## subsurface H interstitial in Rh(100), the most weakly bound atom of an adsorbed layer of 15.5 H atoms/nm² (9 per cell), with the others left on the surface, most stable site 2.15 to 4.3 Å deep
rev-vdW-DF2 results
maximum host displacement Δr_max due to all H atoms in the cell: 0.06 Å
lattice distortion energy of the host per cell, induced by all H atoms together: 0.12 eV

## F(ads) on the Si-terminated (101̄2) face of TaSi₂, the most weakly bound atom of an adsorbed layer of 4.9 F atoms/nm² (5 per cell), with the others left on the surface, most stable site
rev-vdW-DF2 results
maximum host displacement Δr_max due to all F atoms in the cell: 0.43 Å
lattice distortion energy of the host per cell, induced by all F atoms together: 0.71 eV